Calculated properties

Compound; Theory; Transition-state imaginary wavenumber (magnitude) [cm⁻¹]; C-H distance of the breaking bond at the TS [Å]; Ge-C distance of the breaking bond at the TS [Å]; Transition-state Ge-H bond length (bond being formed) [Å]
the gas-phase reaction GeMe3(vinyl) → GeHMe3 + C2H2; PBE0-D3(BJ); 308; 1.230; 3.148; 1.760